| crystal | symmetry | functional | result |
|---|---|---|---|
| ordered Mg0.5Zn0.5Rh | Fm-3m, no. 225 | r2SCAN | interband contribution to ε_2 at 3 eV 11; interband contribution to ε_2 at 5 eV 7.0 |
| Sr2SnO2S2 | C2/m | r2SCAN | energy separation ΔE to the next valence band 0.42 eV |
| C9H14Cl3HgN | Ama2, no. 40 | r2SCAN+rVV10 shifted to the HSE06 gap | index of refraction for a-polarized light (589 nm) 1.63; index of refraction for b-polarized light (589 nm) 1.84; index of refraction for c-polarized light (589 nm) 1.81 |
| Cd(XeF2)(BF4)2 | P2_1/c, no. 14 | r2SCAN+SOC | band gap E_g including spin-orbit coupling (r2SCAN) 3.54 eV |
| HfRuRhGa | F-43m, no. 216 | r2SCAN | real dielectric function ε_1(633 nm) 8.5; ε″(633 nm) 22 |
| Rb2TeSe4 | C2/m, no. 12 | HSE06 | calculated band-gap energy 1.66 eV |
| Cs3Mo6O2(PO4)2(P2O7)4 | P-1 | r2SCAN+U | 2p orbital population per O atom (occupied states) 5.0; centre of gravity of the occupied O 2p states with respect to the Fermi energy -4.97 eV |
| ordered BaIn1.5Ga2.5 | P-4m2, no. 115 | r2SCAN | 5p orbital population per Ba atom (occupied states) 5.9; centre of gravity of the occupied Ba 5p states with respect to the Fermi energy -13.99 eV; 5s orbital population per In atom (occupied states) 1.1; centre of gravity of the occupied In 5s states with respect to the Fermi energy -5.91 eV; 5p orbital population per In atom (occupied states) 2.2; centre of gravity of the occupied In 5p states with respect to the Fermi energy -3.08 eV |